First-principles data

With a calculation of effective masses (r2SCAN on HSE06's structure, without spin-orbit coupling), we obtain for PbMg4Zn14Sn3Te2O32 (C2) a splitting between the spin-up and spin-down valence band maxima of 0.00 eV.